DFT results

1. (11-20)-oriented CrTi2ZrN4 surface [R3m], thickness t = 6.1 Å: BLYP (remark: doubtful: it includes the strain energy of another functional's geometry) surface energy 2.10 J/m2
2. (001)-oriented Co4InS8 surface [F-43m], thickness t = 9.6 Å: PET-OMat-S (machine-learned potential) surface energy 0.36 J/m2
3. (100)-oriented WCr5 surface [C2/m], thickness t = 8.6 Å: DFT-r2SCAN surface energy 3.72 J/m2
4. (10-10)-oriented AuCoS2 surface [R-3m], thickness t = 5.7 Å: PBEsol+SOC surface energy 1.03 J/m2
5. (110)-oriented MgNbPt2 surface [P4/mmm], thickness t = 10.1 Å: DFT-HSE06 (remark: doubtful: it includes the strain energy of another functional's geometry) surface energy 2.11 J/m2
6. (010)-oriented Ta5Sn surface [Cmmm], thickness t = 13.7 Å: PET-OMat-S (machine-learned potential) surface energy 2.81 J/m2
7. (110)-oriented VNiGa surface [I4mm], thickness t = 15.1 Å: DFT-HSE06 (remark: doubtful: it includes the strain energy of another functional's geometry) surface energy 1.92 J/m2
8. (10-10)-oriented ZnSnF6 surface [R-3], thickness t = 7.6 Å: DFT-PBEsol surface energy 0.65 J/m2